Q: What does r²SCAN molecular dynamics give for a recoiling O atom in IGZO (layered, Ga/Zn-ordered structure, axes b < a < c, bonded to 2 Ga and 2 Zn, 182-atom cell at 0 K, kicked about 3° off [-100], 58° from pointing at a bonded neighbour, on a line that passes 0.5 Å from the Ga atom 3.9 Å ahead) (remark: this method missed its lab check in oxides; may be off, as a trajectory didn't conserve energy well; from the kinematics of one head-on collision with a free atom)?
A: The threshold Xe ion energy for any lasting displacement damage is 61.2 eV and the knock-on threshold E_th (incident electron energy, any stable defect) is 151 keV.

Q: What does r²SCAN-D4/SMD//B3LYP-D4 give for the aqueous cleavage of the Zr-N bond of ZrF3-NH2 (a cluster model of the oxidised surface of a nitride of Zr) by HCl (3 further explicit waters, etchant at 1 mol/L, its parts already together, a path on which the metal first binds the new group) (remark: this method missed its lab check; the metal has fewer neighbors than in many solids, so may react far more easily than its film; the metal may hold too few waters; ωB97M-V's barriers on metals are below measured ones)?
A: The Gibbs energy of activation at 25 °C taken as the largest increase from the reactants or any preceding minimum is 46.7 kJ mol⁻¹ and the log10 of the reaction rate per bond in 1/s from the Eyring equation at 25 °C with the preassociated etchant complex at 1 M is 4.6.

Task: estimate the r²SCAN+rVV10//rev-vdW-DF2 result for the reaction H2* + Br* -> HBr* + H* on molybdenum/silicon-terminated tetragonal MoSi2(110) (remark: the same calculation in rev-vdW-DF2 missed its lab check; the top lies below the separated reactants or products).
Answer: barrier height from the separately adsorbed reactants 1.46 eV

Task: estimate the HSE06 ΔSCF on r²SCAN+rVV10 geometries result for a surface O atom (bonded to Si, and to Al of the adsorbate; level with the adsorbate-free surface's top heavy atom) beside the adsorbed product of the step O-H* + AlMe3 → O-AlMe2* + CH4 on Si0.5Ge0.5(100) passivated with OH on the Si end and H on the Ge end of every dimer, switching sides from one dimer to the next in the row (coverage 0.82 per nm²) (remark: its lab check passed, but had no case like this; one random arrangement of the alloy; the product may have lower forms).
Answer: O 1s core ionization energy (relative to the vacuum level of the surface with no adsorbate, calibrated using one experimental peak) 535.31 eV

Q: What does DD-r²SCAN give for In hopping between interstitial positions in B3 aluminum arsenide (path: the lowest for long-range travel, charge +1) (remark: not checked against measurements)?
A: The migration barrier is 0.63 eV.

Task: estimate the r²SCAN result for an O atom (bonded to 3 Ga; 3.41 Å from the defect) at an O vacancy (charge 0; the missing O was bonded to 2 Ga and 1 Zn; nearest metals Ga at 1.6 Å, Ga at 1.6 Å, Zn at 2.3 Å, Ga at 2.9 Å and Ga at 3.2 Å) in amorphous Ga-Zn oxide (Ga:Zn = 5:1) (remark: such values missed their lab check; a learned potential made the glass).
Answer: ¹⁷O NMR quadrupolar coupling parameter C_Q 4.42 MHz and η_Q 0.77

Q: What does r²SCAN+rVV10 give for the reaction O-H* + InCp → O-In* + CpH (first ligand exchange) on hydroxylated monoclinic HfO2(-111) surface bearing 2.3 terminal OH and 2.3 bridging OH per nm² (1.31 nm² cell)?
A: The highest occupied level of the slab relative to the vacuum level before the reaction is -7.02 eV and the pre-reaction slab LUMO (vs. vacuum) is -2.18 eV.

Q: What does r²SCAN give for B trapped at a vacancy of Mo in trimolybdenum silicide (Pm-3n, cubic) (B next to 2 Si and 6 Mo) (remark: rough, from a coarse k-mesh)?
A: The trace of the relaxation volume tensor is -4.9 Å³.

Q: What does transition-state theory on r²SCAN+rVV10 give for the etch step (*O)SiF3 + H2O(g) → *OH + SiF3(OH)(g) (H2O breaking the last Si-O back bond; once the site has reacted with 3 HF) on bare α-quartz SiO2(0001) closed by siloxane bridges (1.44 nm² cell) (remark: this method missed its lab check on barriers)?
A: The base-10 logarithm of the reaction rate in s⁻¹ per unoccupied site, starting from the gaseous reactant at 1 Torr and 25 °C is -8.7, the base-10 logarithm of the reaction rate in s⁻¹ per unoccupied site, starting from the gaseous reactant at 1 Torr and 250 °C is -4.2, the base-10 logarithm of the reaction rate in s⁻¹ per unoccupied site, starting from the gaseous reactant at 1 Torr and 600 °C is -1.6, the base-10 logarithm of the first-order rate constant in s⁻¹ for reaction of the adsorbed reactant at 25 °C is -7.8, the base-10 logarithm of the first-order rate constant in s⁻¹ for reaction of the adsorbed reactant at 250 °C is 0.7 and the base-10 logarithm of the first-order rate constant in s⁻¹ for reaction of the adsorbed reactant at 600 °C is 5.2.

Task: estimate the HSE06//r²SCAN+rVV10 result for the reaction Cl(g) → Cl(surface) on Cl-terminated Ge(111) (one Cl per top Ge atom) with 3.2 Cl per nm² additionally adsorbed (1.25 nm² cell) (remark: r2SCAN+rVV10 missed its lab check on metals; a rebuilt layer, which a real surface needn't reach).
Answer: mean energy change of the reaction on going from zero to this coverage -1.85 eV

Q: What does HSE06 give for a vanadium interstitial in α-quartz germanium dioxide (P3121, trigonal) (in the lowest form on its migration path) (remark: a rival form or path lies close; the supercell may bias an open shell's anisotropy; not checked against measurements)?
A: The minimum principal component of the elastic dipole tensor, charge state +2, Fermi level at the valence band maximum (positive for expansion) is -1.0 eV, the elastic dipole P_mid (intermediate eigenvalue, positive for outward expansion of the crystal), charge +2, E_F = VBM is 1.9 eV and the maximum eigenvalue of the elastic dipole tensor P_ij for q = +2 and E_F = E_VBM (positive = expansive) is 4.2 eV.

Q: What does ωB97M-V/SMD//B3LYP-D4 give for the 2nd intermediate in Ge-Si cleavage with NH2O⁻(aq) as the etching species and the Ge(OH)3-SiH3 cluster standing in for SiGe (3 further explicit waters, etchant at 1 mol/L, associative path; at this point: with the bond broken and a new group on the center)?
A: The intrinsic atomic orbital (IAO) charge on the Ge center is 1.76 e and the partial charge on the leaving silicon from intrinsic atomic orbital analysis is -0.27 e.